[r2SCAN] Y3Os2O10 in P-1: volume = 11.9 Å^3/atom
[r2SCAN] niobium gallium carbide in R3̄m: volume = 14.6 Å^3/atom
[r2SCAN] SrCa₂Ga₂Al₂ in R3̄m: wavelength at the reflectance minimum = 390 nm, dip reflectance = 48 %
[r²SCAN+rVV10] IrTeSe4 in C2/m: average Bader volume of Ir = 17.7 Å3, average Bader volume of Te = 22.6 Å3, average Bader volume of Se = 24.4 Å3
[r2SCAN] Y₆BiS₄ in Cmcm: width of the photon-energy range with hyperbolic dispersion = 0.00 eV, mean imaginary dielectric constant ε₂ due to interband transitions at wavelengths of 800 to 2500 nm = 36
[r²SCAN+rVV10] Sr₂Sb in I4/mmm: absorption cross section per unit volume of a small sphere in water from 400 to 700 nm = 7.5 μm²/μm³, absorption cross section per unit volume of a small sphere in water from 700 to 1350 nm = 3.3 μm²/μm³
[r²SCAN+rVV10] SnSe in Fmm2: 5s orbital population per Sn atom (occupied states) = 1.8, tin 5s band centre (filled states only, Fermi level at zero) = -6.32 eV, 5p orbital population per Sn atom (occupied states) = 1.8, 4p orbital population per Se atom (occupied states) = 4.5, selenium 4p band centre (filled states only, Fermi level at zero) = -3.31 eV
[r2SCAN] Ba₃ScIr₂O₉ in P3̄m1: absolute value of the spin moment μ_S at the Ir site (SOC included) = 0.55 Bohr magnetons, spin contribution to the total magnetic moment with SOC = 2.57 μB per formula unit
[r²SCAN+rVV10] Ba2PtAs3 in Fmmm: (ρλ)_max (worst transport axis) = 89.7 ×10⁻¹⁶ Ω m²
[r2SCAN] Sc₅Sb₄S in I4/mmm: average Bader volume of Sc = 12.1 Å3, average Bader volume of Sb = 37.5 Å3, average Bader volume of S = 29.6 Å3
[r2SCAN] Sr₂AgAu in Pmc2₁: CIE 1976 lightness = 79, CIE 1976 a* coordinate = 4, b* value = 5, CIELAB chroma C* = 6
[r²SCAN+U] Tl₂VF₅ in C2/c: average electron effective mass = 19.00 m_e
[r2SCAN] Ag₄Bi₂O₅ in Pnna: bulk modulus = 42 GPa
[r2SCAN] CaLaZn4 in Imm2: elastic stiffness C44 = 15.8 GPa, elastic stiffness C55 = 26.5 GPa, elastic stiffness C66 = 11.9 GPa
[r2SCAN] CsMoO₂(PO₄) in Fddd: electron effective mass along a = 3.3 m_e, electron effective mass along [001] = 9.6 m_e
[r2SCAN] Co₂₂B₆Sb in Fm3̄m: modulus of elasticity in shear = 106 GPa, tensile modulus = 277 GPa, Poisson's ratio = 0.30, crystallographic density D_x = 8.58 g/cm³, hydrostatic bulk modulus = 232 GPa, Ranganathan–Ostoja-Starzewski anisotropy index = 0.13
[r²SCAN+rVV10] Rb2TlAs in P21/m: V_zz at the Tl nucleus = 68.5 ×10²¹ V/m², EFG asymmetry (Tl) = 0.28, V_zz at the As nucleus = 4.20 ×10²¹ V/m², EFG asymmetry (As) = 0.31, size of the As NMR quadrupolar coupling C_Q = 31.6 MHz, position of the highest-frequency peak in the arsenic NQR spectrum = 16.1 MHz
[r2SCAN] Zr2TiInC in P4/mmm: ε_1 at 633 nm = 15, imaginary part of the dielectric constant at a wavelength of 633 nm = 18
[r²SCAN+rVV10 shifted to the HSE06 gap] Cs₃TlCe₂S₆ in C2/m: calculated excess of the optical onset over the energy gap = 0.28 eV, direct optical absorption onset E_onset at 10 μm⁻¹ = 2.24 eV, α at 589 nm (direct transitions only) = 6.4 per μm, theoretical maximum power conversion efficiency of a 0.5 μm thick solar cell from direct absorption = 24.2 %
[r²SCAN+rVV10] NaCdCl₃ in R3̄: E_form = -1.71 eV/atom
[r²SCAN+rVV10] Na₂YSbTe₄ in P2/m: energy offset between the first and second valence bands = 0.82 eV
[r2SCAN] Mn2AsTe in P-6m2 (remark: metallic, and in good metals electrons carry most of the heat): B/G = 2.93, longitudinal acoustic velocity = 3.88 km s⁻¹, transverse wave speed c_T = 1.88 km s⁻¹, mean acoustic wave velocity = 2.11 km s⁻¹, Debye temperature θ_D = 229 K, minimum lattice thermal conductivity = 0.56 W m-1 K-1
[r²SCAN+U] NaBa₂Ni₃O₆ in C2/m: elastic stiffness C11 = 139 GPa, elastic stiffness C12 = 43.1 GPa, elastic stiffness C13 = 64.1 GPa, elastic stiffness C22 = 179 GPa, elastic stiffness C23 = 52.8 GPa, elastic stiffness C33 = 146 GPa
[r2SCAN] CaCu₂ in Imma: calculated electronic band gap = 0.00 eV
[r2SCAN] La4IrAg2 in C2/m: 4d orbital population per Ag atom (occupied states) = 9.7, silver 4d band centre (filled states only, Fermi level at zero) = -5.26 eV
[r2SCAN] Ba₂MgPd₄Sn₃ in P4̄m2: 5p orbital population per Ba atom (occupied states) = 6.0, barium 5p band centre (filled states only, Fermi level at zero) = -13.52 eV, 4d orbital population per Pd atom (occupied states) = 9.5, palladium 4d band centre (filled states only, Fermi level at zero) = -3.06 eV, 5s orbital population per Sn atom (occupied states) = 1.6, tin 5s band centre (filled states only, Fermi level at zero) = -7.39 eV
[r2SCAN] Ba₂Ca₃InAl₅ in P6̄m2: modulus of elasticity in shear = 23.1 GPa, tensile modulus = 57.3 GPa, Poisson's ratio = 0.24, crystallographic density D_x = 3.44 g/cm³, hydrostatic bulk modulus = 36.5 GPa, Ranganathan–Ostoja-Starzewski anisotropy index = 0.07
[HSE06] Cu₂NiSiS₄ in Fmm2: calculated smallest direct gap = 1.44 eV
[r2SCAN] BaPtAuZn₂ in I4mm: imaginary dielectric function ε_2 (interband only) at 3 eV = 9.4, imaginary dielectric function ε_2 (interband only) at 5 eV = 4.1
[r2SCAN] Gd2Cr2C3 in C2/m: size of the Cr NMR quadrupolar coupling C_Q = 5.16 MHz, position of the highest-frequency peak in the chromium NQR spectrum = 2.63 MHz
[r2SCAN] Sc₃Pt₄Ge₄ in Immm: average Bader charge of Sc = 1.63 e, average Bader charge of Pt = -1.06 e, average Bader charge of Ge = -0.16 e
[r2SCAN] Rb₂AgPu₃O₁₂ in R3̄m: net magnetization = 0.06 Bohr magnetons per atom